First-principles data

tetragonal MoSi2 (I4/mmm), freestanding 0.78-nm-thick (001)-oriented thin film, 6-atomic-layer slab, Si-terminated on both sides, unrelaxed spacing of 1.29 Å to the subsurface Mo layer, ordered Cl adlayer (9.7 atoms/nm²) on the top surface, T = 300 K, transport along [010], projected onto atomic spheres; r²SCAN (remark: the adsorbed atoms are so close that they probably repel and overlap); share of the ballistic conductance (on the adsorbed Cl) 3.1 %; share of the ballistic conductance (layer 1 from the top, Si) 2.8 %; share of the ballistic conductance (layer 2 from the top, Mo) 42.6 %; share of the ballistic conductance (layer 3 from the top, Si) 1.7 %; share of the ballistic conductance (layer 4 from the top, Si) 1.7 %; share of the ballistic conductance (layer 5 from the top, Mo) 38.3 %
orthorhombic NiSi (Pnma), freestanding 1.84-nm-thick (010)-oriented thin film, 11 atomic layers thick, top surface covered by an ordered nitrogen overlayer at 3.5 atoms nm⁻², T = 300 K, current ∥ [100], from atomic-sphere projections; r²SCAN; share of the ballistic conductance (layer 6 from the top, Ni/Si) 9.6 %; share of the ballistic conductance (layer 7 from the top, Ni/Si) 9.3 %; share of the ballistic conductance (layer 8 from the top, Ni/Si) 9.1 %; share of the ballistic conductance (layer 9 from the top, Ni/Si) 9.0 %; share of the ballistic conductance (layer 10 from the top, Ni/Si) 9.4 %; share of the ballistic conductance (layer 11 from the top, Ni/Si) 12.5 %
cubic Rh (Fm-3m), freestanding 1.76-nm-thick (111)-oriented thin film, 8 atomic layers thick, top surface covered by an ordered hydrogen overlayer at 8 atoms nm⁻², T = 300 K, current ∥ [10-1], from atomic-sphere projections; r²SCAN (remark: magnetic here, unlike the bulk, perhaps spuriously; functionals differ widely on its moments); share of the ballistic conductance (on the adsorbed H) 0.1 %; share of the ballistic conductance (layer 1 from the top) 13.1 %; share of the ballistic conductance (layer 2 from the top) 13.6 %; share of the ballistic conductance (layer 3 from the top) 11.5 %; share of the ballistic conductance (layer 4 from the top) 11.9 %; share of the ballistic conductance (layer 5 from the top) 12.1 %
CoSi (P213), free-standing 0.66 nm thick (100) film, 12 atomic layers, both faces Co/Si-terminated and cut 0.87 Å above the next Co/Si layer, with 5.2 H atoms/nm² adsorbed in an ordered layer on the top face, 300 K, current along the more conductive in-plane <100> axis, by projection on atomic spheres; r²SCAN (remark: magnetic here, unlike the bulk, perhaps spuriously); share of the ballistic conductance (on the adsorbed H) 0.4 %; share of the ballistic conductance (layer 1 from the top, Co) 8.6 %; share of the ballistic conductance (layer 2 from the top, Si) 1.4 %; share of the ballistic conductance (layer 3 from the top, Si) 1.8 %; share of the ballistic conductance (layer 4 from the top, Co) 15.8 %; share of the ballistic conductance (layer 5 from the top, Co) 11.5 %
IrAl (Pm-3m), free-standing 0.96 nm diameter [111] nanowire, 28 atoms per repeat, as Al14Ir14, 300 K, current along the wire, by projection on atomic spheres; r²SCAN (remark: magnetic here, unlike the bulk, perhaps spuriously; functionals differ widely on its moments; another spin state competes; the k-mesh may miscount a channel); share of the ballistic conductance (on the undercoordinated atoms) 82.0 %
cubic AlNi (Pm-3m), freestanding 1.21-nm-thick (110)-oriented thin film, 6 atomic layers thick, top surface covered by an ordered fluorine overlayer at 8.6 atoms nm⁻², T = 300 K, current ∥ [001], from atomic-sphere projections; r²SCAN; share of the ballistic conductance (layer 6 from the top, Al/Ni) 19.6 %
Cu (Fm-3m), free-standing 1.24 nm thick (111) film, 6 atomic layers, with 9 H atoms/nm² adsorbed in an ordered layer on the top face, 300 K, current along [10-1], by projection on atomic spheres; r²SCAN; share of the ballistic conductance (layer 6 from the top) 17.2 %
hexagonal MoP (P-6m2), freestanding 1.75-nm-thick (0001)-oriented thin film, 11 atomic layers, Mo-terminated on both sides, ordered H adlayer of 5.5 atoms/nm² on the top surface, T = 300 K, transport along [11-20], projected onto atomic spheres; r²SCAN; share of the ballistic conductance (layer 6 from the top, P) 1.0 %; share of the ballistic conductance (layer 7 from the top, Mo) 12.6 %; share of the ballistic conductance (layer 8 from the top, P) 0.9 %; share of the ballistic conductance (layer 9 from the top, Mo) 17.4 %; share of the ballistic conductance (layer 10 from the top, P) 0.6 %; share of the ballistic conductance (layer 11 from the top, Mo) 17.3 %
cubic Ta (Im-3m), unsupported Ø 1.33 nm nanowire with [110] axial orientation, made, longitudinal transport at 300 K, 36 atoms per period, from projections onto atom-centered spheres; r²SCAN (remark: magnetic here, unlike the bulk, perhaps spuriously; functionals differ widely on its moments; the k-mesh may miscount a channel); share of the ballistic conductance (on the undercoordinated atoms) 71.0 %
Ru (P63/mmc), free-standing 0.64 nm thick (0001) film, 3 atomic layers, with 7.9 Cl atoms/nm² adsorbed in an ordered layer on the top face, 300 K, current along [11-20], by projection on atomic spheres; r²SCAN (remark: the adsorbed atoms are so close that they probably repel and overlap); share of the ballistic conductance (on the adsorbed Cl) 3.4 %; share of the ballistic conductance (layer 1 from the top) 36.5 %; share of the ballistic conductance (layer 2 from the top) 20.5 %; share of the ballistic conductance (layer 3 from the top) 39.6 %
cubic Ag (Fm-3m), freestanding 3.08-nm-thick (100)-oriented thin film, thickness 15 ML, temperature 300 K, current direction [011], resolved by atomic-sphere weights; r²SCAN; share of the ballistic conductance (layer 1 from the top) 5.9 %; share of the ballistic conductance (layer 2 from the top) 6.3 %; share of the ballistic conductance (layer 3 from the top) 6.9 %; share of the ballistic conductance (layer 4 from the top) 6.8 %; share of the ballistic conductance (layer 5 from the top) 6.9 %; share of the ballistic conductance (layer 6 from the top) 6.9 %
cubic NiSi2 (Fm-3m), freestanding 1.24-nm-thick (111)-oriented thin film, 12-atomic-layer slab, Si-terminated on both sides, unrelaxed spacing of 0.78 Å to the subsurface Ni layer, T = 300 K, transport along [10-1], projected onto atomic spheres; r²SCAN; share of the ballistic conductance (layer 1 from the top, Si) 7.4 %; share of the ballistic conductance (layer 2 from the top, Ni) 17.1 %; share of the ballistic conductance (layer 3 from the top, Si) 2.8 %; share of the ballistic conductance (layer 4 from the top, Si) 3.7 %; share of the ballistic conductance (layer 5 from the top, Ni) 14.8 %; share of the ballistic conductance (layer 6 from the top, Si) 4.1 %
cubic AlPt (P2_13), freestanding 1.03-nm-thick (110)-oriented thin film, 18-atomic-layer slab, both surfaces Al-terminated and cut 0.65 Å above the next Al/Pt layer, T = 300 K, transport along [001], projected onto atomic spheres; r²SCAN; share of the ballistic conductance (layer 7 from the top, Al) 0.7 %; share of the ballistic conductance (layer 8 from the top, Al/Pt) 6.8 %; share of the ballistic conductance (layer 9 from the top, Pt) 7.7 %; share of the ballistic conductance (layer 10 from the top, Pt) 7.5 %; share of the ballistic conductance (layer 11 from the top, Al/Pt) 6.7 %; share of the ballistic conductance (layer 12 from the top, Al) 0.7 %
cubic CoSi2 (Fm-3m), freestanding 3.07-nm-thick (111)-oriented thin film, 30-atomic-layer slab, Si-terminated on both sides, unrelaxed spacing of 0.77 Å to the subsurface Co layer, ordered H adlayer (8.2 atoms/nm²) on the top surface, T = 300 K, transport along [10-1], projected onto atomic spheres; r²SCAN; share of the ballistic conductance (layer 6 from the top, Si) 1.0 %; share of the ballistic conductance (layer 7 from the top, Si) 0.9 %; share of the ballistic conductance (layer 8 from the top, Co) 7.5 %; share of the ballistic conductance (layer 9 from the top, Si) 1.1 %; share of the ballistic conductance (layer 10 from the top, Si) 1.1 %; share of the ballistic conductance (layer 11 from the top, Co) 8.2 %
tetragonal Si2W (I4/mmm), freestanding 2.27-nm-thick (110)-oriented thin film, thickness 10 ML, temperature 300 K, current direction [1-1-1], resolved by atomic-sphere weights; r²SCAN; share of the ballistic conductance (layer 1 from the top, W/Si) 27.3 %; share of the ballistic conductance (layer 2 from the top, W/Si) 7.5 %; share of the ballistic conductance (layer 3 from the top, W/Si) 6.0 %; share of the ballistic conductance (layer 4 from the top, W/Si) 5.0 %; share of the ballistic conductance (layer 5 from the top, W/Si) 4.1 %
cubic RuSi (Pm-3m), freestanding 1.9-nm-thick (100)-oriented thin film, 13 atomic planes, both outermost planes Si, [010] transport at 300 K, from projections onto atom-centered spheres; r²SCAN; share of the ballistic conductance (layer 1 from the top, Si) 11.3 %; share of the ballistic conductance (layer 2 from the top, Ru) 17.5 %; share of the ballistic conductance (layer 3 from the top, Si) 2.7 %; share of the ballistic conductance (layer 4 from the top, Ru) 8.6 %; share of the ballistic conductance (layer 5 from the top, Si) 3.1 %; share of the ballistic conductance (layer 6 from the top, Ru) 5.7 %